First-principles data

DFT (r2SCAN) gives an additional F atom in a-Ti42C17N41 (mean across simulation boxes, uncorrected for zero-point motion) (remark: not checked against measurements; a site's energy may be too low, if the glass itself settled; a cell of the glass isn't fully settled; the settled glass's own saddles weren't calculated, which makes the barrier unsure; a most stable site has a host atom moved to another place, and a lower one may have been missed; the glass itself settled at a site, which makes this unsure; for H in metallic glasses such barriers are mostly above the measured ones; a learned potential made the glass) an activation energy for diffusion of 2.65 eV. optB88-vdW//rev-vdW-DF2 gives Co(CH2CHCH) adsorbed on the Co/Si-terminated CoSi2(110) surface (remark: the same calculation in rev-vdW-DF2 missed its lab check; some starts fell apart, so it may be short-lived) a formation energy relative to Co(s), CH4(g) and H2(g) of 1.89 eV. hybrid DFT (HSE06) predicts that the complex formed by aluminum-site gallium and aluminum-site magnesium in θ-aluminum oxide (charge 0, spin 1/2, on the Al site with 4 O at a mean 1.77 Å and the Al site with 6 O at a mean 1.93 Å, about C1 symmetry, nucleus: Al with 4 O at 1.73 to 1.82 Å, 1.82 Å from the atom with the most spin) (remark: HSE06, which gave the structure, may spread the hole too far; the isotropic part lacks core polarization) has a smallest-magnitude principal value of the ²⁷Al hyperfine tensor of -19.8 MHz, a ²⁷Al principal hyperfine constant A_ii (middle in magnitude) of -23.5 MHz and a ²⁷Al principal hyperfine constant A_ii (largest in magnitude) of -23.6 MHz. hybrid DFT (HSE06) predicts that the complex formed by arsenic-site carbon and boron-site silicon in zinc-blende boron arsenide (most favourable atomic arrangement for each defect charge) (remark: not checked against measurements) has a lowest eigenvalue of the elastic dipole tensor in charge state 0 (positive for lattice expansion) of -4.9 eV, a middle principal value of the elastic dipole tensor P_ij at q = 0 (positive = expands the crystal) of -4.9 eV and a P_1 in the 0 charge state (elastic dipole principal values ordered P_1 ≥ P_2 ≥ P_3, positive for dilatation of the crystal) of -3.4 eV. r2SCAN on HSE06 geometries predicts that the complex formed by phosphorus-site tellurium and a missing phosphorus atom in cubic gallium(III) phosphide (charge +1, spin 1/2, about C1 symmetry, nucleus: P with 4 Ga at 2.35 to 2.36 Å, 5.91 Å from the atom with the most spin) (remark: this charge is never the stable one; the isotropic part lacks core polarization) has an isotropic hfcc a(³¹P) of 103 MHz and a dipolar ³¹P hyperfine coupling T (A∥ = A_iso + 2T) of 10.4 MHz. LAK on r2SCAN geometries predicts that an O atom (bonded to 2 Ga and 1 Zn; 3.18 Å from the defect) at an O vacancy holding one H (charge -1; as H on metal; the missing O was bonded to 2 Ga and 1 Zn; nearest metals Ga at 1.4 Å, Ga at 1.8 Å, Zn at 2.8 Å, Ga at 3.2 Å and Ga at 3.3 Å) in amorphous gallium zinc oxide with an atomic Ga:Zn ratio of 5:1 (remark: such values missed their lab check; a learned potential made the glass; metals trap two of the electrons) has a ¹⁷O quadrupole coupling constant (C_Q) of 5.45 MHz. ωB97X-D3(BJ) gives the gas-phase ligand exchange Rh(acac)(cod) + AlI3 → Rh(cod)I + Al(acac)I2 (acac: acetylacetonate, cod: 1,5-cyclooctadiene) a reacting Rh-O bond length in reactant 1 of 2.05 Å, a Mayer bond order of the reacting Rh-O bond in the first reactant of 0.70, a net charge on the Rh atom in reactant 1 by Hirshfeld partitioning of 0.34 e, a length of the aluminum–iodine bond that reacts in the second reactant of 2.43 Å, a Mayer bond index for the Al-I bond that reacts in the second reactant of 1.29 and an Al Hirshfeld charge (reactant 2) of 0.35 e. DFT (r2SCAN) gives interstitial Ge near the interface of HfO2/SiO2 on Si0.75Ge0.25(001) strained to Si (0.3 Å into the Si0.75Ge0.25 from interface 4, the lower (001) face of Si0.75Ge0.25 against SiO2, bonded to 3 Ge + 2 Si at charge +2, bonded to 1 Ge + 1 H + 1 Si at charge -1) (remark: one site in one model; the defect moves or rebonds away from this site; the same calculation in HSE06 missed its lab check) a disproportionation energy U_eff for 2 D^q → D^(q+1) + D^(q−1), q = +1 of -0.48 eV and a disproportionation energy U_eff for 2 D^q → D^(q+1) + D^(q−1), q = 0 of 1.80 eV.